Calculated properties

InGaZnO4 (amorphous, quench rate = 270 K/ps), Zn atom (bonded to 4 O at 1.89 to 2.12 Å), defect-free, quenched sample 4 by LAK on r2SCAN geometries (remark: such values missed their lab check; a learned potential made the glass) -> C_Q(⁶⁷Zn) 27.5 MHz